Computed values

GFN1-xTB (tight binding) gives monoclinic ordered W0.25Mo0.75S1.25Se0.75 [No. 6] (remark: doubtful: it relaxed to a cell whose proportions differ from the given one's by over 8%) a computed width of the largest electronic gap close to EF of 1.238 eV and a computed highest occupied to lowest unoccupied eigenvalue gap of 1.238 eV.

LDA gives rhombohedral ordered In0.5Al0.5P0.25As0.75 [No. 160] a computed width of the largest electronic gap close to EF of 0.707 eV and a computed highest occupied to lowest unoccupied eigenvalue gap of 0.707 eV.

HSE06@PBE predicts that a neutral Si interstitial in tetragonal ordered Ge0.5Si0.5S2 [No. 82] (30 atoms/cell) has a computed width of the largest electronic gap close to EF of 1.882 eV and a computed highest occupied to lowest unoccupied eigenvalue gap of 1.882 eV.

PBEsol gives rhombohedral YAlO3 [No. 155] a computed width of the largest electronic gap close to EF of 4.130 eV and a computed highest occupied to lowest unoccupied eigenvalue gap of 4.130 eV.

In experiments on In0.5Al0.5N (alloy, wurtzite, P63mc), the optical gap is 2.56 eV (film, sputtered on sapphire, degenerate n-type 10^20-10^21 cm-3, Burstein-Moss shifted). BLYP gives a neutral In antisite on the Al site in trigonal ordered In0.5Al0.5N [No. 156] (36 atoms/cell) a computed width of the largest electronic gap close to EF of 1.139 eV and a computed highest occupied to lowest unoccupied eigenvalue gap of 1.139 eV.

HSE06 predicts that the neutral S vacancy in hexagonal ordered In0.5Ga0.5S0.5Se0.5 [No. 187] (32 atoms/cell) has a computed width of the largest electronic gap close to EF of 0.960 eV and a computed highest occupied to lowest unoccupied eigenvalue gap of 0.960 eV.

PBEsol gives a neutral Cu interstitial in rutile-type CaBr2 [P42/mnm] (24-atom cell) a computed width of the largest electronic gap close to EF of 1.611 eV and a computed highest occupied to lowest unoccupied eigenvalue gap of 0.085 eV.

HSE06@PBE predicts that the neutral Te vacancy in hexagonal MoSeTe [No. 186] (24 atoms/cell) has a computed width of the largest electronic gap close to EF of 0.745 eV and a computed highest occupied to lowest unoccupied eigenvalue gap of 0.745 eV.

PBE predicts that ZnCl2 [I-42d] has a computed width of the largest electronic gap close to EF of 4.111 eV and a computed highest occupied to lowest unoccupied eigenvalue gap of 4.111 eV.

HSE06 gives a S atom occupying a Cl lattice site in matlockite-type LaOCl (substitution level 1/16) a computed width of the largest electronic gap close to EF of 3.339 eV, a computed highest occupied to lowest unoccupied eigenvalue gap of 1.775 eV, a cell spin magnetic moment of 1 Bohr magnetons and a maximum local spin moment of 0.704 Bohr magnetons.

r2SCAN gives Sb substituting for As (site 2 of 2) in Al4PAs3 [Amm2] (1 in 12) a computed width of the largest electronic gap close to EF of 1.544 eV and a computed highest occupied to lowest unoccupied eigenvalue gap of 1.544 eV.

r2SCAN predicts that a neutral interstitial H atom in orthorhombic LiAgCl2 [No. 31] ((001)-oriented, in-plane biaxial strain of +0.5%, supercell size 32 atoms) has a computed width of the largest electronic gap close to EF of 1.760 eV and a computed highest occupied to lowest unoccupied eigenvalue gap of 0.485 eV.